gas-phase dissociative electron attachment e⁻ + CoCp(CO)(OH2) → Co(CO)(OH2) + Cp⁻
functional: ωB97M-V//ωB97X-D3(BJ)
remark: not checked against measurements; a ground state's spin is unsure
thermochemical threshold energy at 0 K: 1.28 eV

gas-phase dissociative ionization e⁻ + As(NMe2) → As + NMe2⁺ (rearranged) + 2 e⁻
functional: r²SCAN-D4//ωB97X-D3(BJ)
remark: not checked against measurements; a ground state's spin is unsure
thermochemical threshold energy at 0 K: 8.14 eV

gas-phase reaction WOCl4(py) + e⁻ → WCl4(py)⁻ + O, py: pyridine
functional: ωB97M-V//ωB97X-D3(BJ)
remark: not checked against measurements
thermochemical threshold energy at 0 K: 3.47 eV

gas-phase ion-pair formation e⁻ + LaEt2(OH) → LaEt(OH)⁺ (rearranged) + C2H5⁻ + e⁻
functional: CCSD(T)//ωB97X-D3(BJ)
remark: not checked against measurements
thermochemical threshold energy at 0 K: 7.55 eV

gas-phase dissociative electron attachment e⁻ + NbCl5(SMe2) → NbCl4(SMe2) + Cl⁻
functional: ωB97M-V//ωB97X-D3(BJ)
remark: not checked against measurements
thermochemical threshold energy at 0 K: -0.88 eV

gas-phase dissociative electron attachment e⁻ + Co(CO)(NO)(py) → Co(NO)(py)⁻ (rearranged) + CO, py: pyridine
functional: PBE0-D3(BJ)//ωB97X-D3(BJ)
remark: not checked against measurements
thermochemical threshold energy at 0 K: 0.67 eV

gas-phase dissociative electron attachment e⁻ + SiCl3(NHtBu) → SiCl3 + NHtBu⁻
functional: CCSD(T)//ωB97X-D3(BJ)
remark: not checked against measurements
thermochemical threshold energy at 0 K: 3.74 eV

gas-phase ion-pair formation e⁻ + Hf(SiH3)(NMe2)3 → Hf(SiH3)(NMe2)2⁺ + NMe2⁻ + e⁻
functional: r²SCAN-D4//ωB97X-D3(BJ)
remark: not checked against measurements
thermochemical threshold energy at 0 K: 9.49 eV

gas-phase dipolar dissociation e⁻ + Co(CO)2(NO)(thf) → Co(CO)2(NO)⁻ + THF⁺ + e⁻, thf: tetrahydrofuran
functional: B2GP-PLYP-D3(BJ)//ωB97X-D3(BJ)
remark: not checked against measurements
thermochemical threshold energy at 0 K: 8.48 eV

gas-phase dissociative electron attachment e⁻ + PH(NEt2)2 → PH(NEt2) + NEt2⁻
functional: r²SCAN-D4//ωB97X-D3(BJ)
remark: not checked against measurements
thermochemical threshold energy at 0 K: 1.84 eV

gas-phase dissociative electron attachment e⁻ + TiCl3(dmae) → TiCl3⁻ + dmae, dmae: 2-dimethylaminoethoxo
functional: PBE0-D3(BJ)//ωB97X-D3(BJ)
remark: not checked against measurements
thermochemical threshold energy at 0 K: 2.14 eV

the gas-phase dissociative electron attachment e⁻ + Cu(allyl)2 → Cu(allyl)⁻ + allyl
functional: PBE0-D3(BJ)//ωB97X-D3(BJ)
remark: not checked against measurements
thermochemical threshold energy at 0 K: 0.81 eV

the gas-phase dissociative ionization e⁻ + AlMe2(iPr-amd) → AlMe(iPr-amd) + CH3⁺ + 2 e⁻, iPr-amd: N,N'-diisopropylacetamidinato
functional: B2GP-PLYP-D3(BJ)//ωB97X-D3(BJ)
remark: not checked against measurements
thermochemical threshold energy at 0 K: 13.40 eV

the gas-phase dissociative ionization e⁻ + Mn(NH2)(CO)3 → Mn(NH2)(CO)2⁺ + CO + 2 e⁻
functional: CCSD(T)//ωB97X-D3(BJ)
remark: not checked against measurements; a large triples correction
thermochemical threshold energy at 0 K: 7.85 eV

the gas-phase dissociative ionization e⁻ + Sn(allyl)2 → Sn(allyl) + allyl⁺ + 2 e⁻
functional: CCSD(T)//ωB97X-D3(BJ)
remark: not checked against measurements
thermochemical threshold energy at 0 K: 9.97 eV

the gas-phase dissociative ionization e⁻ + Hf(NMe2)3(O2CH) → Hf(NMe2)3 + O2CH⁺ (rearranged) + 2 e⁻
functional: r²SCAN-D4//ωB97X-D3(BJ)
remark: not checked against measurements
thermochemical threshold energy at 0 K: 13.40 eV

the gas-phase ion-pair formation e⁻ + TeH(OtBu) → Te(OtBu)⁺ + H⁻ + e⁻
functional: PBE0-D3(BJ)//ωB97X-D3(BJ)
remark: not checked against measurements
thermochemical threshold energy at 0 K: 9.82 eV

the gas-phase ion-pair formation e⁻ + MnCp(CO)2(PH3) → MnCp(CO)2⁻ + PH3⁺ + e⁻
functional: B2GP-PLYP-D3(BJ)//ωB97X-D3(BJ)
remark: not checked against measurements; the double hybrid and the other functionals disagree; spin-contaminated
thermochemical threshold energy at 0 K: 11.50 eV

gas-phase ion-pair formation e⁻ + Rh(iPr-amd)(C2H4) → Rh(iPr-amd)⁻ + C2H4⁺ + e⁻, iPr-amd: N,N'-diisopropylacetamidinato
functional: B2GP-PLYP-D3(BJ)//ωB97X-D3(BJ)
remark: not checked against measurements; a ground state's spin is unsure
thermochemical threshold energy at 0 K: 12.06 eV

the gas-phase dissociative electron attachment e⁻ + Pt(NH2)(acac) → Pt(acac)⁻ + NH2, acac: acetylacetonato
functional: ωB97M-V//ωB97X-D3(BJ)
remark: not checked against measurements
thermochemical threshold energy at 0 K: 2.41 eV

gas-phase dissociative electron attachment e⁻ + TeCl(NEt2) → TeCl⁻ + NEt2
functional: CCSD(T)//ωB97X-D3(BJ)
remark: not checked against measurements
thermochemical threshold energy at 0 K: -0.30 eV

dissociative electron ionisation of isolated Cr(CO)4(PF3) (products: Cr(CO)4, PF3⁺, 2 e⁻)
functional: ωB97M-V//ωB97X-D3(BJ)
remark: not checked against measurements
thermochemical threshold energy at 0 K: 12.89 eV

gas-phase dissociative ionization e⁻ + PdCl2(cod) → PdCl2 + cod⁺ + 2 e⁻, cod: 1,5-cyclooctadiene
functional: B2GP-PLYP-D3(BJ)//ωB97X-D3(BJ)
remark: not checked against measurements
thermochemical threshold energy at 0 K: 11.70 eV

gas-phase dissociative ionization e⁻ + GaMe2(hmds) → GaMe2 + hmds⁺ (rearranged) + 2 e⁻, hmds: bis(trimethylsilyl)amido
functional: r²SCAN-D4//ωB97X-D3(BJ)
remark: not checked against measurements
thermochemical threshold energy at 0 K: 9.67 eV

the gas-phase dissociative ionization e⁻ + Nb(O)HEt2 → NbHEt2 + O⁺ + 2 e⁻
functional: PBE0-D3(BJ)//ωB97X-D3(BJ)
remark: not checked against measurements
thermochemical threshold energy at 0 K: 21.35 eV

gas-phase dissociative electron attachment e⁻ + BMe3(PMe3) → BMe2(PMe3) + CH3⁻
functional: r²SCAN-D4//ωB97X-D3(BJ)
remark: not checked against measurements
thermochemical threshold energy at 0 K: 3.36 eV

gas-phase dissociative electron attachment e⁻ + GeMe3(NCO) → GeMe2(NCO) + CH3⁻
functional: CCSD(T)//ωB97X-D3(BJ)
remark: not checked against measurements
thermochemical threshold energy at 0 K: 3.43 eV

gas-phase dissociative ionization e⁻ + SiCl2(NEt2) → SiCl(NEt2)⁺ + Cl + 2 e⁻
functional: CCSD(T)//ωB97X-D3(BJ)
remark: not checked against measurements
thermochemical threshold energy at 0 K: 11.01 eV

gas-phase dissociative ionization e⁻ + NiH(dmamp) → Ni(dmamp) + H⁺ + 2 e⁻, dmamp: 1-dimethylamino-2-methyl-2-propoxo
functional: B2GP-PLYP-D3(BJ)//ωB97X-D3(BJ)
remark: not checked against measurements; spin-contaminated; an electronic state is unsure
thermochemical threshold energy at 0 K: 16.96 eV

gas-phase ion-pair formation e⁻ + Cr(CO)4(PMe3) → Cr(CO)4⁻ + PMe3⁺ + e⁻
functional: ωB97M-V//ωB97X-D3(BJ)
remark: not checked against measurements
thermochemical threshold energy at 0 K: 8.09 eV

gas-phase dissociative ionization e⁻ + W(C2Me2)(CO)5 → W(CO)5 + MeC≡CMe⁺ + 2 e⁻, C2Me2: 2-butyne
functional: B2GP-PLYP-D3(BJ)//ωB97X-D3(BJ)
remark: not checked against measurements
thermochemical threshold energy at 0 K: 10.80 eV

dissociative electron attachment to gas-phase Fe(CO)(NO)2 producing Fe(CO)(NO)⁻ and NO
functional: CCSD(T)//ωB97X-D3(BJ)
remark: not checked against measurements
thermochemical threshold energy at 0 K: 0.66 eV